Al6IrRh5 (space group #12), Ga-on-Al substitution (Ga(Al)) (next to 2 Ir and 6 Rh), substituted fraction x = 1/18
functional: r2SCAN
substitutional energy: 1.0 eV

As2Pd7Zr (space group #69), Pt-on-Pd substitution (Pt(Pd)) (12-fold site), substituted fraction x = 1/21
functional: PBEsol
substitutional energy: -0.3 eV

1T-hafnium ditelluride, Br-on-Te substitution (Br(Te)), substituted fraction x = 1/18
functional: rVV10
substitutional energy: -0.9 eV

hexagonal WC (space group P-6m2), Fe substituting for W, 1 in 18
functional: PBEsol
substitutional energy: 1.9 eV

Cd2SeTe (space group P3m1), Mg substituting for Cd (next to 1 Se and 3 Te), 1 in 16
functional: HSE06
remark: doubtful: it includes the strain energy of another functional's geometry
substitutional energy: -1.0 eV

Au3Sb2 (space group #166), Pb-on-Sb substitution (Pb(Sb)), substituted fraction x = 1/14
functional: OFR2
remark: doubtful: it includes the strain energy of another functional's geometry
substitutional energy: -0.1 eV

Br5ClZr2 (space group #38), Ti-on-Zr substitution (Ti(Zr)), substituted fraction x = 1/8
functional: rVV10
remark: doubtful
substitutional energy: 0.3 eV

MoN6Nb2Zr3 (space group #156), Ta-on-Nb substitution (Ta(Nb)) (site 2 of 2), substituted fraction x = 1/8
functional: PBEsol
substitutional energy: 0.1 eV

NbCo4Ni (space group F-43m), Ta substituting for Nb, 1 in 4
functional: PBEsol
substitutional energy: -0.2 eV

B1 titanium carbide, Ru-on-Ti substitution (Ru(Ti)), substituted fraction x = 1/16
functional: r2SCAN
substitutional energy: 3.6 eV

Al9Cu4Ni2 (space group #164), Fe-on-Ni substitution (Fe(Ni)), substituted fraction x = 1/6
functional: PET-OMat-S (machine-learned potential)
substitutional energy: 0.6 eV

TlSe-type indium monotelluride, Bi-on-In substitution (Bi(In)) (4-fold site), substituted fraction x = 1/16
functional: r2SCAN+rVV10
remark: doubtful: it includes the strain energy of another functional's geometry
substitutional energy: 1.2 eV